Simulation summary

Mo thermal ALD on Mo(111) (precursor: Mo(C5H5)(CO)2(NO), reactant: O2), doses: 10 Pa for 2 s then 100 Pa for 10 s, with 5 s purges / a mean-field microkinetic model on optB88-vdW//rev-vdW-DF2 (worse than guessing on published processes) (remark: this model missed its lab check; the growth of metal is probably false, as such processes give oxides; the precursor already loosens a ligand as it lands; the model has no sink for the precursor's carbon, so any that stays limits growth; no sign that the precursor is stable; saturation is unsure, as dense layers rebuild the surface) / highest temperature of the ALD window (scanned from 50 to 400 °C) 400 °C